LAK on r²SCAN geometries gives an O atom (bonded to 2 In, 1 Ga and 1 Zn; 3.27 Å from the defect) at an O vacancy (charge +2; the missing O was bonded to 2 Ga and 1 Zn; nearest metals Ga at 2.3 Å, Zn at 2.4 Å, Ga at 2.4 Å, Ga at 3.1 Å and In at 3.5 Å) in glassy InGaZnO4 (remark: such values missed their lab check; a learned potential made the glass) a ¹⁷O QCC (C_Q) of -2.85 MHz.